A Ce-on-Ti substitution in cubic Ti3Sn (space group Pm-3m) (1 of 24 replaced) was studied in MACE-MPA-0 (machine-learned potential), where its substitution energy E_sub equals 0.6 eV.

Within r2SCAN+rVV10, an Ag-on-Ti substitution in monoclinic Ti2Mo3Si3 (space group C2/c) (1 of 8 replaced) (remark: doubtful: it includes the strain energy of another functional's geometry) is found to have a substitution energy E_sub of 2.8 eV.

Within r2SCAN meta-GGA, a Pt-on-Pd substitution in orthorhombic MgPdNiO4 (space group Imma) (1 of 4 replaced) is found to have a substitution energy E_sub of -0.4 eV.

Within MACE-MPA-0 (machine-learned potential), a Mn-on-Cr substitution in cubic MoCr4Pt (space group F-43m) (1 of 16 replaced) is found to have a substitution energy E_sub of 0.0 eV.

Within DFT-LDA, a Ti-on-Sb substitution in rhombohedral SnSb2Te4 (space group R-3m) (1 of 8 replaced) (remark: doubtful: it includes the strain energy of another functional's geometry) is found to have a substitution energy E_sub of -0.8 eV.

Ag substituting for Au (5-fold site) in La2PdAu3Ge4 (space group P4mm) (1 in 12) was studied in r2SCAN meta-GGA, where its substitution energy E_sub equals 0.8 eV.

Within HSE06 hybrid DFT, a W-on-Ta substitution in hexagonal Ta2Ni3Zn (space group P63/mmc) (1 of 12 replaced) (remark: doubtful: the cells may differ in a second way, such as a distortion that only some of them made, so their differences needn't come from the stated change) is found to have a substitution energy E_sub of 0.3 eV.

Within DFT (PBEsol), a Zn-on-Al substitution in trigonal Ca3AuAl3Ge2 (space group P31m) (1 of 9 replaced) is found to have a substitution energy E_sub of 0.1 eV.

Within r2SCAN meta-GGA, a N-on-O substitution (site 3 of 4) in monoclinic Ti6O7 (space group C2/m) (1 of 14 replaced) is found to have a substitution energy E_sub of 2.8 eV.

Within r2SCAN meta-GGA, an As-on-Sb substitution in orthorhombic YbCuSb (space group Cmc21) (1 of 8 replaced) (remark: doubtful: it includes the strain energy of another functional's geometry) is found to have a substitution energy E_sub of -0.4 eV.

A Pb-on-In substitution in orthorhombic Hf3InN (space group Cmcm) (1 of 6 replaced) was studied in HSE06 hybrid DFT, where its substitution energy E_sub equals 0.4 eV.

Within r2SCAN+D3(BJ), Br substituting for S (site 3 of 3) in WMoS3Se (space group Pmc21) (1 in 12) is found to have a substitution energy E_sub of 1.7 eV.

Within HSE06 hybrid DFT, a S-on-P substitution in monoclinic ordered ZnSnP0.5As1.5 (space group C2) (1 of 4 replaced) (remark: doubtful: it includes the strain energy of another functional's geometry) is found to have a substitution energy E_sub of 0.4 eV.

A Mg-on-Ga substitution in Nb2GaC MAX phase (1 of 8 replaced) was studied in SevenNet-l3i5 (machine-learned potential), where its substitution energy E_sub equals 1.1 eV.

Within HSE06 hybrid DFT, a Ta-on-Hf substitution in trigonal Hf3Ti3GeSi2 (space group P31m) (1 of 9 replaced) is found to have a substitution energy E_sub of 0.2 eV.

Nb substituting for W (site 2 of 3) in V6W5Mo (space group C2/m) (1 in 10) was studied in DFT (PBEsol), where its substitution energy E_sub equals 0.4 eV.